Calculated properties

CoFe3 in P4/mmm, tetragonal was studied in r2SCAN, where its incompressibility equals 199 GPa.
Mo7Ti in Im-3m, cubic was studied in r2SCAN, where its incompressibility equals 254 GPa.
CoScTe in F-43m, cubic was studied in PBEsol, where its incompressibility equals 125 GPa.
Within r2SCAN, Fe7Mn6 in R-3m, rhombohedral is found to have an incompressibility of 117 GPa.
CuIn4AlSe8 in P-42m was studied in r²SCAN+rVV10, where its incompressibility equals 38 GPa.
Sr5Ti2N6 in C2/c was studied in r²SCAN+rVV10, where its incompressibility equals 75 GPa.
Within r2SCAN, Ni2O5Zn in C2/m, monoclinic is found to have an incompressibility of 97 GPa.
NaAg3Ga2 in P6/mmm was studied in r2SCAN, where its incompressibility equals 66 GPa.